Computed values

An Al–vacancy defect pair (Al_Ga–V_Ga) in gallium(III) nitride (charge 0, spin 3/2, about Cs symmetry, nucleus: Ga with 4 N at 1.91 to 1.96 Å, 3.83 Å from the atom with the most spin, mean of 2 alike) was studied in DD-PBE0 on HSE06 geometries (remark: the isotropic part lacks core polarization), where its A_iso(⁶⁹Ga) equals -29.2 MHz and its b(⁶⁹Ga) (axial hf term, A∥ = a + 2b) equals 0.38 MHz.